DFT-PBEsol run on Zr2TlC [P63/mmc] finished: relative temperature coefficient of the electron-phonon resistivity, d(ln ρ)/dT, at 300 K = 0.39 % per K
r²SCAN+rVV10 run on Ca2BiBr [#166] finished: E_form = -1.5 eV atom⁻¹